Crystal, Symmetry, Case, Theory, Result
D023 Pd3In, -, uniaxial strain ∥ [001]: +2%, LDA, density of states within about 0.2 eV of the Fermi energy 0.429 states/eV per atom
ScPo, P63/mmc, -, WC, density of states within about 0.2 eV of the Fermi energy 0.950 states/eV per atom
TiIrRhPt, Pmmm, uniaxial strain ∥ [100]: +3%, WC+SOC, density of states within about 0.2 eV of the Fermi energy 0.572 states/eV per atom; average band velocity magnitude at E_F 4.654 10⁵ m/s
SrCuIrGe2, I-4m2, -, vdW-DF-cx, density of states within about 0.2 eV of the Fermi energy 0.511 states/eV per atom
Ti3Zn2Sn, P4/mmm, -, r²SCAN+SOC, density of states within about 0.2 eV of the Fermi energy 0.847 states/eV per atom
VHfS4, P-6m2, on the lattice of WHfS4, LDA, density of states within about 0.2 eV of the Fermi energy 0.426 states/eV per atom; spin polarization near E_F -42.30 %; maximum atom-resolved spin moment 0.558 Bohr magnetons
YCu4Ga2, I4/mmm, constrained to the YCu4Al2 lattice, r²SCAN+SOC, density of states within about 0.2 eV of the Fermi energy 0.328 states/eV per atom
Ru5Cu3, P-6m2, -, r²SCAN-L, density of states within about 0.2 eV of the Fermi energy 0.754 states/eV per atom
In2SnSb, R3m, -, WC, density of states within about 0.2 eV of the Fermi energy 0.462 states/eV per atom; average band velocity magnitude at E_F 7.765 10⁵ m/s
SrCaCd2, Amm2, on the lattice of SrCaAg2, vdW-DF-cx, density of states within about 0.2 eV of the Fermi energy 0.865 states/eV per atom; average band velocity magnitude at E_F 4.075 10⁵ m/s
Si5C, I-4m2, -, rSCAN, density of states within about 0.2 eV of the Fermi energy 0.031 states/eV per atom
B20 NiSi, P213, "+2.4% uniaxial strain along [111], other dimensions held", HSE06, density of states within about 0.2 eV of the Fermi energy 0.251 states/eV per atom; E(ε) − E(0) 5.893 meV/atom; longitudinal stress in uniaxial tension (+) or compression (−) 6.600 GPa